Computed values

r2SCAN+rVV10 predicts that RuCp2 adsorbed on bare α-quartz SiO2(0001), closed by siloxane bridges (coverage 0.70 per nm², intact) has a shortest nonbonded distance from adsorbate H to surface O of 2.59 Å.